Compound, Symmetry, Case, Method, Remark, Result
gaseous AsF2Cl, -, name: chlorodifluoroarsine, CCSD(T)//ωB97X-D3(BJ), -, vertical ionisation energy (VIE) 11.86 eV
TaAs, I41md, "free-standing 1.01 nm diameter [100] nanowire, 16 atoms per repeat, as Ta8As8", DFT (r2SCAN), -, "fractional coordination loss 1 − ⟨Z⟩/Z_bulk of the ideal cut (neighbors within 3.13 Å) 23 %; undercoordinated atom fraction (as cut, before relaxation) 62 %"
the gas-phase dissociation InH(NEt2) → InH + NEt2, -, -, r2SCAN-D4//ωB97X-D3(BJ), not checked against measurements, bond dissociation energy (BDE) at 0 K 1.08 eV
tetragonal-phase (P4mm) BaTiO3(001) with RuO2-terminated SrRuO3(001) top and bottom contacts shorted together, -, "17 cation planes thick, ending in BaO, cubic perovskite SrRuO3 strained to fit the film, abrupt single-domain model, with Pb in place of all the outermost cations at its top interface, polarized toward the top interface, planes counted from the interface that the polarization points away from", r2SCAN+rVV10, not checked against measurements, average atoms-in-molecules (AIM) charge per cation in cation layer 13 1.56 e; average atoms-in-molecules (AIM) charge per cation in cation layer 14 2.30 e; average atoms-in-molecules (AIM) charge per cation in cation layer 15 1.56 e; average atoms-in-molecules (AIM) charge per cation in cation layer 16 2.30 e; average atoms-in-molecules (AIM) charge per cation in cation layer 17 1.45 e
vacant surface lattice site on (311)-oriented fcc Ir, -, non-reconstructed surface, DFT (r2SCAN), this method missed its lab check on pure metals' adatoms, "migration energy E_m for motion along [0-11] 1.89 eV; Q (E_form + E_mig, diffusion ∥ [0-11]) 2.49 eV; migration energy E_m for motion across [0-11] 1.93 eV; E_f + E_m for diffusion perpendicular to [0-11] 2.53 eV"
bare β-Ga2O3(010), -, "ligand transfer O* + PCl3 → O-PCl2* + Cl*, which hands Cl to a top Ga atom (originally bonded to 3 O), 1.37 nm² cell", HSE06-D3(BJ)//r2SCAN+rVV10, "not checked against measurements; the surface is metastable, as it has a lower form", "adsorption energy of the reactant in the initial state, negative when bound -1.41 eV; energy of the product relative to the separated reactants -3.58 eV"
the reaction AlH(N(CH3)3)* → AlH* + N(CH3)3* on Mo(110), -, -, r2SCAN+rVV10//rev-vdW-DF2, the same calculation in rev-vdW-DF2 missed its lab check, activation barrier relative to the adsorbed reactant 1.43 eV
diamond-cubic germanium, "Fd-3m, cubic", "Mo_Ge defect, total magnetic moment 2 μB for q = 0 and 1 μB for q = -1", DD-r2SCAN, the spin is unsure; one charge would lose its carrier to a band; such values missed their lab check, luminescence band width at 0 K for capture of a hole by the defect with charge -1 0.09 eV
amorphous Ga-Zn oxide (Ga:Zn = 1:1), -, "O atom (bonded to 1 Ga and 2 Zn; 2.53 Å from the defect) at interstitial H (charge -1; as H on metal; nearest metals Ga at 1.6 Å, Zn at 2.4 Å, Ga at 3.0 Å, Ga at 3.2 Å and Zn at 3.3 Å)", LAK on r2SCAN geometries, such values missed their lab check; a learned potential made the glass; usually not the lowest form at this charge, ¹⁷O quadrupolar coupling constant C_Q 5.13 MHz
coincidence interface of Ru(0001) with Ti(0001), -, "16:13 surface cells in registry, relative rotation 13.9°, titanium strained by 2.2% and 2.2%", r2SCAN+rVV10, not checked against measurements; an idealized interface, "work of separation on the Ru side of the interface, with the Ru interfacial layer left behind 5.15 J/m^2"
"W native oxide, modeled as a-WO3 with 4.1 OH/nm²", -, "reaction MoCl5 → MoCl4* + Cl* at a full inhibitor layer of bis(dimethylamino)dimethylsilane (bound by SiMe2(NMe2)2 + 2 H* → SiC4H13N* + C2H7N; 2.0 per nm²), 1.46 nm² supercell", rev-vdW-DF2//r2SCAN+rVV10, "not checked against measurements; from a constrained structure, not a true saddle; one patch of a glass that a learned potential made; the reference layer relaxed to a lower form", transition-state energy relative to the adsorbed state 0.50 eV
F occupying the oxygen site in a-InGaZnO4 cooled from the melt at 270 K/ps, -, "O site, d(O–Ga) = 1.90, 2.04 Å and d(O–In) = 2.12, 2.30 Å in the pristine structure", DFT (r2SCAN), a learned potential made the glass; not checked against measurements; one site in one model; in a larger cell the conduction band may take its electrons, charge-state transition level (1+/1−) under the CBM -1.08 eV
"SiI4 adsorbed on hydroxylated monoclinic HfO2(-111), with 2.3 terminal OH and 2.3 bridging OH per nm²", -, "coverage 0.76 per nm², reacted: split into SiI3 (on Hf and O) and I (on Hf), 1 I-Si bond opened", RPBE-D3//r2SCAN+rVV10, not checked against measurements; other products may be lower, "reaction energy for chemisorption from the gas, with reaction at the surface (negative = exothermic) -2.21 eV"
"the aqueous conversion of [Co(SO4)(OH)(H2O)4]⁻ (octahedral, quartet, ligand bound by 1 sulfuryl O) to [Co(SO4)(OH)(H2O)3]⁻ (trigonal bipyramidal, quartet, ligand bound by 1 sulfuryl O)", -, "balanced by liquid water; ligand, in any protonation state: sulfate", ωB97M-V/SMD//B3LYP-D4 with no outer waters, not checked against measurements, standard Gibbs energy change at 25 °C 3.1 kJ mol⁻¹
the gas-phase oxidative addition RhCl(CO) + N2H4 → Rh(NH2)2Cl(CO), -, -, transition-state theory with Eckart tunneling on PBE0-D3(BJ)//ωB97X-D3(BJ), "the same calculation in ωB97M-V missed its lab check on rates; part of the path wasn't followed, so the barrier may be higher; needs a change of spin, so may be far slower; a far lower saddle may exist; may be far slower at low pressure; another path may be far faster", log10 of the HPL rate coefficient (cm³ molecule⁻¹ s⁻¹) on the triplet PES at 100 °C -21.1; log10 of the HPL rate coefficient (cm³ molecule⁻¹ s⁻¹) on the triplet PES at 200 °C -19.5; log10 of the HPL rate coefficient (cm³ molecule⁻¹ s⁻¹) on the triplet PES at 300 °C -18.4; log10 of the HPL rate coefficient (cm³ molecule⁻¹ s⁻¹) on the triplet PES at 400 °C -17.6
"Mg and Ge co-doped wurtzite GaN (4.17% and 4.17% of cation sites, respectively)", -, "fully relaxed, single Ga44Mg2Ge2N48 SQS", r2SCAN+rVV10, -, V per cation 22.69 Å^3; ratio of the c to the a lattice parameter 1.628; mean wurtzite internal parameter u 0.3770
cubic boron monoarsenide, "F-43m, cubic", O_i defect, r2SCAN with HSE06 band edges, a further charge may be stable; a lower state may be missing, single stable charge state of the dopant 0.00 e
planar-constrained hexagonal h-Al0.75Sc0.25N with 8.33% of the cations replaced by Zn and 8.33% by Si, -, "fully relaxed, single Al28Sc12Si4Zn4N48 SQS", DFT-PBEsol, the same calculation in HSE06 missed its lab check, computed energy band gap (counting any defect levels) 1.61 eV
amorphous In-Zn oxide (In:Zn = 1:2), -, "O vacancy holding one H (charge 0; as H on metal; the missing O was bonded to 1 In and 2 Zn; nearest metals Zn at 1.8 Å, Zn at 2.0 Å, In at 2.1 Å, In at 3.2 Å and Zn at 3.3 Å)", LAK on r2SCAN geometries, not checked against measurements; a learned potential made the glass; it may ionize in a larger cell; this form is never the stable one in HSE06, "standard deviation of the full EPR spectrum due to In, Ga and H hyperfine splittings 279.6 mT; standard deviation of the full EPR spectrum due to In, Ga and H hyperfine splittings excluding the largest-contributing nucleus 147.8 mT; unpaired-spin participation ratio relative to the cell size (about 160 atoms) 0.074"
F-covered Si(110) with one adatom bound to each topmost Si, -, "etch step (*Si)(*SiF)2SiF + H2O(g) → (*Si)(*SiF)SiF(OH) + *SiHF (H2O breaking the Si-Si chain bond), 1.25 nm² surface cell", r2SCAN+rVV10, this method missed its lab check on barriers, ΔE‡ relative to the adsorbed reactants 2.89 eV; TS energy relative to isolated reactants 2.46 eV; activation energy of the reverse reaction 2.69 eV
"freestanding (011)-oriented ZrO2 thin film 6 cation layers thick, cut from the ferroelectric orthorhombic Pca2_1 phase", -, "c-axis polarization, per 38 Å² cell: 1 extra F⁻ on the positive side, 1 F in place of O on the negative side", r2SCAN+rVV10, not checked against measurements; the k-mesh can miss a band edge, ionization potential (IP) on the positive-polarization side 8.16 eV; ionization energy (IE) at the face with negative polarization charge 6.30 eV; electron affinity of the positive polar surface 4.19 eV; electron affinity of the negative polar surface 2.32 eV; computed energy band gap (counting any surface states) 3.98 eV
"indium gallium oxide (amorphous, 1 In per 5 Ga)", -, "Ga atom (bonded to 4 O; 3.71 Å from the defect) at interstitial H (charge -1; as a hydroxyl; nearest metals Ga at 2.4 Å, Ga at 2.4 Å, In at 2.5 Å, In at 2.6 Å and Ga at 3.0 Å)", LAK on r2SCAN geometries, "such values missed their lab check; a learned potential made the glass; metals trap two of the electrons, and in HSE06 such forms are almost never as stable as charge +1", C_Q (e²qQ/h) of ⁷¹Ga 14.6 MHz
dissociative electron attachment to gas-phase SbOBr3 yielding O⁻ and SbBr3, -, -, CCSD(T)//ωB97X-D3(BJ), not checked against measurements, thermochemical threshold at 0 K 1.14 eV
hydroxyl-terminated α-Al2O3(0001) at a bridging OH coverage of 15.3 nm⁻², -, "adsorbed product of the step O-H* + (O)2MoF4* → (O)3MoF3* + HF (earlier: MoF6 binds at O-H and loses F as HF, then the grafted group loses F as HF to another O-H), surface concentration Γ = 0.73 nm⁻²", r2SCAN on r2SCAN+rVV10 geometries, the product may have lower forms, adsorption-induced vacuum level shift ΔE_vac (relative to the surface without adsorbate) 1.38 eV